DFT results

cadmium bismuth bromide Cd₂BiBr (space group P6̄m2), on the lattice of Mn2BiBr
functional: DFT-PBE
density of states at the Fermi energy: 0.417 states/eV per atom
avg. Fermi velocity v_F: 5.786 10⁵ m/s

Pb2BiTaO6 (space group P4/mmm)
functional: DFT-PBE
density of states at the Fermi energy: 0.161 states/eV per atom

BaGe (space group Cmcm), +1% uniaxial strain along [001]
functional: DFT-PBEsol
density of states at the Fermi energy: 0.345 states/eV per atom
total energy per atom referenced to zero strain: 0.373 meV atom⁻¹
uniaxial tensile stress (negative in compression): 0.538 GPa

manganese gallium aluminum germanide Mn₂GaAlGe₂ (space group P4mm), -2.4% biaxial strain in the (110) plane, other dimensions held
functional: DFT (LDA)
density of states at the Fermi energy: 0.821 states/eV per atom
spin polarization ratio near the Fermi energy: -71.12 %
largest local spin magnetic moment μ_spin: 1.494 μ_B

MnCo (space group P4/mmm), -3% biaxial strain in the (110) plane, other dimensions held
functional: WC
density of states at the Fermi energy: 1.147 states/eV per atom
avg. Fermi velocity v_F: 3.490 10⁵ m/s
spin polarization ratio near the Fermi energy: 14.50 %
largest local spin magnetic moment μ_spin: 0.597 μ_B

magnesium copper oxide MgCuO₂ (space group R3̄m)
functional: DFT-r2SCAN
density of states at the Fermi energy: 1.009 states/eV per atom
avg. Fermi velocity v_F: 1.162 10⁵ m/s
spin polarization ratio near the Fermi energy: -100 %
largest local spin magnetic moment μ_spin: 0.657 μ_B

Co-Zr-Sn compound Co₂ZrSn₂ (space group I4/mmm)
functional: AM05
density of states at the Fermi energy: 0.748 states/eV per atom

SnSiGe2 (space group P3m1), +2% biaxial strain in the (0001) plane
functional: DFT (LDA)
density of states at the Fermi energy: 0.070 states/eV per atom
total energy per atom referenced to zero strain: 8.806 meV atom⁻¹
avg. in-plane stress (+ = tension): 2.876 GPa

Fe-Ir-Sn compound FeIr₃Sn₄ (space group R3)
functional: BLYP
remark: not the ground state
density of states at the Fermi energy: 0.588 states/eV per atom
spin polarization ratio near the Fermi energy: -68.11 %
largest local spin magnetic moment μ_spin: 1.597 μ_B

nickel monoboride (space group Pnma)
functional: DFT-PBEsol
density of states at the Fermi energy: 0.391 states/eV per atom

titanium molybdenum selenide TiMoSe₄ (space group P6̄m2), at 6 GPa
functional: DFT (LDA)
density of states at the Fermi energy: 0.285 states/eV per atom

2H-vanadium(IV) telluride (space group P6₃/mmc)
functional: rev-vdW-DF2
density of states at the Fermi energy: 0.368 states/eV per atom
spin polarization ratio near the Fermi energy: -49.15 %
largest local spin magnetic moment μ_spin: 0.867 μ_B

Cu5NiSn2 (space group Amm2), at 10 GPa
functional: SCAN
density of states at the Fermi energy: 0.355 states/eV per atom

Ru-Cu-Al compound RuCuAl₂ (space group P4/mmm)
functional: DFT-PBEsol
density of states at the Fermi energy: 0.308 states/eV per atom
avg. Fermi velocity v_F: 6.474 10⁵ m/s

bcc elemental tantalum
functional: DFT-PBEsol
density of states at the Fermi energy: 1.270 states/eV per atom
avg. Fermi velocity v_F: 6.330 10⁵ m/s
G_H: 70.37 GPa
VRH Young's modulus: 189.8 GPa
elastic stiffness coefficient c11: 291.1 GPa
elastic stiffness coefficient c12: 168.5 GPa
experiment: shear modulus 69.2 GPa (bcc, polycrystal, 298 K), Young's modulus 186 GPa (body-centered cubic, 298 K), C11 267 GPa (bcc), C12 161 GPa (bcc)

Si₄Ge₃C (space group P4̄3m), -1.5% uniaxial strain along [111], other dimensions held
functional: DFT-PBEsol
density of states at the Fermi energy: 0.056 states/eV per atom

ZrPbS (space group P4/nmm), -3% biaxial strain in the (001) plane
functional: r²SCAN+rVV10
density of states at the Fermi energy: 0.360 states/eV per atom

TiMoSe2S2 (space group P-6m2)
functional: rev-vdW-DF2
density of states at the Fermi energy: 0.229 states/eV per atom

Y-Mn-Co-Pb compound Y₂MnCoPb₂ (space group P4̄m2)
functional: DFT-PBE
density of states at the Fermi energy: 0.703 states/eV per atom
spin polarization ratio near the Fermi energy: 25.20 %
largest local spin magnetic moment μ_spin: 3.393 μ_B

Zr-Ta compound ZrTa₂ (space group Fmmm)
functional: r²SCAN+SOC
density of states at the Fermi energy: 1.447 states/eV per atom
avg. Fermi velocity v_F: 4.021 10⁵ m/s

ZrSiCSn (space group P3m1)
functional: DFT-r2SCAN
density of states at the Fermi energy: 0.437 states/eV per atom

ScGe₂InTe₅ (space group P3m1), +0.5% biaxial strain in the (0001) plane
functional: rVV10
density of states at the Fermi energy: 0.127 states/eV per atom
total energy per atom referenced to zero strain: 0.310 meV atom⁻¹
avg. in-plane stress (+ = tension): 0.363 GPa

Ni2Ag3Cu2Ga (space group Pmmm), -3% biaxial strain in the (001) plane
functional: DFT (LDA)
density of states at the Fermi energy: 0.306 states/eV per atom

BeGeAs2 (space group R3m)
functional: DFT-PBEsol
density of states at the Fermi energy: 0.052 states/eV per atom

titanium germanide TiGe (space group P4/nmm)
functional: DFT-PBEsol
density of states at the Fermi energy: 0.620 states/eV per atom
avg. Fermi velocity v_F: 4.477 10⁵ m/s

praseodymium(III) nitride (space group Fm3̄m)
functional: DFT-PBE
density of states at the Fermi energy: 1.663 states/eV per atom
avg. Fermi velocity v_F: 0.731 10⁵ m/s
spin polarization ratio near the Fermi energy: 90.07 %
G_H: 69.51 GPa
VRH Young's modulus: 174.4 GPa
elastic stiffness coefficient c11: 216.6 GPa

lead mercury hydride Pb₂HgH₆ (space group I4/mmm)
functional: DFT-PBEsol
density of states at the Fermi energy: 0.206 states/eV per atom

Pd-Ni compound PdNi (space group R3̄m)
functional: DFT-PBEsol
density of states at the Fermi energy: 1.748 states/eV per atom
avg. Fermi velocity v_F: 2.794 10⁵ m/s
spin polarization ratio near the Fermi energy: -83.21 %
largest local spin magnetic moment μ_spin: 0.828 μ_B

lead titanium vanadium selenide Pb₂TiVSe₆ (space group Pmm2)
functional: DFT-r2SCAN
density of states at the Fermi energy: 0.126 states/eV per atom
spin polarization ratio near the Fermi energy: 51.02 %
largest local spin magnetic moment μ_spin: 1.126 μ_B

W-Al compound WAl (space group Cmme)
functional: DFT (LDA)
density of states at the Fermi energy: 0.587 states/eV per atom
avg. Fermi velocity v_F: 5.004 10⁵ m/s

MoSiC2 (space group P63mc), at 6 GPa
functional: DFT-PBE
density of states at the Fermi energy: 0.326 states/eV per atom

Ba2TiNbO6 (space group P4/mmm), +2% uniaxial strain along [100]
functional: DFT-PBEsol
density of states at the Fermi energy: 0.216 states/eV per atom